First-principles data

* Mg₃SbAs (space group C2/m, #12): PBE average distance between Sb and its 7 nearest neighbours 2.925 Å, average distance between As and its 7 nearest neighbours 2.850 Å